DFT results

low-cristobalite SiO2 (101) facet terminated by single silanols at 4.9/nm², N atom (in C3H10NOSi; bonded to 2 C and Si; accepting an H bond from O) of the adsorbed product of the step O-SiMe2(NMe2)* + H2O → O-SiMe(NMe2)(OH)* + CH4 (earlier: SiMe2(NMe2)2 binds at O-H and loses NMe2 as HNMe2), adsorbed at an areal density of 0.61/nm² by HSE06 ΔSCF on r2SCAN+rVV10 geometries (remark: not checked against measurements; the product may have lower forms) → core-level N 1s binding-energy shift (relative to N bonded to 2 C and Si in gaseous SiMe2(NMe2)2) 0.62 eV
La interstitial in a-SiO2, mean of per-cell minimum-energy sites by DD-PBE0 on r2SCAN geometries (remark: not checked against measurements; a learned potential made the glass) → transition level above valence band (+3/+1) 5.27 eV, transition level above valence band (+1/0) 7.56 eV